{"compound": "AgCuIn2S4", "space_group": "I-42m", "method": "DFT (r2SCAN)", "maximum polar LO phonon wavenumber [1/cm]": 325}
{"compound": "CdZnSeS", "space_group": "R3m", "method": "DFT (r2SCAN)", "remark": "signs depend on the cell's orientation", "EO coefficient r33 [pm/V]": -4.47, "EO coefficient r22 [pm/V]": 1.94, "EO coefficient r51 [pm/V]": 0.75, "EO coefficient r13 [pm/V]": 0.42}